Calculated properties

With r2SCAN, we obtain for Ir2NiO6(001) surface (P4_2/mnm) (film 18.5 angstroms in thickness) (remark: doubtful: it includes the strain energy of another functional's geometry) a surface energy of 2.7 J m⁻².
With r2SCAN+SOC, we obtain for Mo3TaTi(010) surface (Fmm2) (film 9.1 angstroms in thickness) (remark: doubtful: it includes the strain energy of another functional's geometry) a surface energy of 2.6 J m⁻².
Calculations on ordered Cs0.5Rb0.5CdP(11-20) surface (P-3m1) (film 11.0 angstroms in thickness) with mBEEF (remark: doubtful: it includes the strain energy of another functional's geometry) yield a surface energy of 0.4 J m⁻².
With optB88-vdW, we obtain for the (001) surface of Ba3Au2Ge4 (C2/m) (9.0 Å film) (remark: doubtful: it includes the strain energy of another functional's geometry) a surface energy of 0.8 J m⁻².